Simulation summary

| Compound | System | Theory | Remark | Isotropic ⁶⁷Zn hyperfine coupling a [MHz] | Axial ⁶⁷Zn hyperfine coupling b (A∥ = a + 2b) [MHz] |
|---|---|---|---|---|---|
| ZnO (zinc(II) oxide) | vacancy–Mg complex (VZn–MgZn), charge 0, spin 1, about C1 symmetry, nucleus: Zn with 4 O at 1.93 to 2.01 Å, 2.01 Å from the atom with the most spin | HSE06 | the isotropic part lacks core polarization | -9.09 | 1.10 |